Simulation summary

Our DFT code (HSE06) gives h-BN strained by (+1.8, +1.8)% with C substituting for B at (-1,-1), (0,0), (1,1) and for N at (-1,-1), (-2,-2), (0,0), O for N at (-1,0) and Be for B at (1,0) a ZPL position of 2.689 eV, a Huang–Rhys parameter S of 1.31, a radiative lifetime of 3.17 ns and a triplet energy E_T of 2.41 eV.
VASP (PBE, k-mesh) gives OV⁰ (Ge cap) in cubic SiC at strain ε = (+0.5, +0.5, 0)% a ZPL position of 1.010 eV, a Huang–Rhys parameter S of 1.15 and a radiative lifetime of 77.3 ns.